Ba2AuBi (Fm-3m) by HISS+SOC => computed direct band gap 0.938 eV
BaSr3Ni4Si4 (I4mm) by r2SCAN+SOC => volume 24.5 Å^3/atom
MgNiO2 (Pmmm) by PBEsol+U => magnetization M 0.00 μ_B/atom
CaMn2As2 (P-3m1), (0001)-plane biaxial strain: +3%, cell clamped out of plane by MS2 (remark: not the ground state) => magnetization M 1.97 μ_B/atom
MgHgZn3S5 (R3m) by PET-MAD-S 1.6 (machine-learned potential) (remark: without LO-TO splitting) => highest optical phonon frequency at Γ 395 cm⁻¹
BaHfS3 (R-3c) by MACE-MPA-0 (machine-learned potential) => volume 24.8 Å^3/atom
WMoSi (Pmmn) by optB88-vdW => electronic density of states near the Fermi level (within about 0.2 eV) 0.495 states/eV per atom
MgPtCuSn (F-43m) by PBEsol+SOC => formation energy per atom -0.37 eV atom⁻¹